| formula | space group | measured | functional | remark | calculated band-gap energy [eV] |
|---|---|---|---|---|---|
| SrCr₁₀O₁₅ | Cmce | - | hybrid DFT (HSE06) | - | 0.9 |
| Ni2CuGa | Fm-3m | - | DFT (r2SCAN) | - | 0.0 |
| MgVN₂ | P2/c | - | hybrid DFT (HSE06) | - | 1.5 |
| C₁₄H₁₂F₂MgO₆ | P2₁/c | - | hybrid DFT (HSE06) | - | 4.8 |
| Ge₂VO₆ | P2₁/c | - | hybrid DFT (HSE06) | - | 2.7 |
| BaMg2V2O8 | R-3 | - | DFT (r2SCAN) | - | 4.1 |
| Al₂VO₄(OH)₃ | C2/m | - | hybrid DFT (HSE06) | - | 5.2 |
| YZrGa3 | Cmcm | - | DFT (r2SCAN) | - | 0.0 |
| B₂O₃ (diboron trioxide) | R-3c | B2O3 (amorphous): optical gap 7.2 eV (UV absorption edge) | r2SCAN+rVV10 | - | 5.4 |
| Li₂AgCuS₂ | Ibam | - | hybrid DFT (HSE06) | - | 2.9 |
| CuMgO₂ | I4₁/amd | - | hybrid DFT (HSE06) | - | 3.7 |
| Cu₂HgI₂Cl₂ | P2 | - | hybrid DFT (HSE06) | - | 1.5 |
| NiInAtO6 | P42nm | - | hybrid DFT (HSE06) | - | 0.8 |
| BaSbS₂F | P4/nmm | - | hybrid DFT (HSE06) | - | 0.7 |
| Pd₃Bi₂Sb₂ | C2/m | - | hybrid DFT (HSE06) | - | 0.0 |
| AgZn(SeO4)2 | C2/m | - | hybrid DFT (HSE06) | - | 1.8 |
| RbTlCuBr₄ | P-1 | - | r2SCAN+rVV10 | - | 0.3 |
| DyUSe4 | C2/m | - | r2SCAN+rVV10 | 4f levels left out | 0.9 |
| Cs₂NaCoH₆ | P-3m1 | - | hybrid DFT (HSE06) | - | 4.2 |
| BaFePuO₆ | P-31c | - | hybrid DFT (HSE06) | - | 2.7 |
| RbCaPuCl₆ | P-31c | - | hybrid DFT (HSE06) | - | 3.7 |
| Hf₃TiSb₂As₂ | P3m1 | - | DFT (r2SCAN) | - | 0.0 |
| Pd₄BBi | C2/c | - | hybrid DFT (HSE06) | - | 0.0 |
| TiMoS₃ | P2₁/m | - | DFT (r2SCAN) | - | 0.0 |
| BaCo(CO3)2 | P-1 | - | hybrid DFT (HSE06) | - | 4.8 |
| ScMgPtAu | F-43m | - | DFT (r2SCAN) | - | 0.0 |
| GdPuO₄ | I4₁/amd | - | hybrid DFT (HSE06) | - | 1.6 |
| Rb₂NaTlBr₆ | P2₁/c | - | r2SCAN+rVV10 | - | 1.8 |
| Ba₃SrNb₂O₉ | P-3m1 | - | hybrid DFT (HSE06) | - | 4.5 |
| monoclinic silicon diphosphate | P2₁/c | - | hybrid DFT (HSE06) | - | 8.2 |
| AgSeH | Aem2 | - | hybrid DFT (HSE06) | - | 1.7 |
| CsK₂CdCl₅ | Immm | - | r2SCAN+rVV10 | - | 4.3 |